DFT-r2SCAN predicts that cubic rhodium silicide (RhSi2) (space group Fm-3m, No. 225) has a near-Fermi-level density of states (DOS, window half-width ≈ 0.2 eV) of 0.321 states/eV per atom, an average Fermi velocity of 8.765 10⁵ m/s, an unscreened plasma energy averaged over polarisation directions of 6.764 eV and an orientation-averaged ρλ product of 9.924 10⁻¹⁶ Ω m².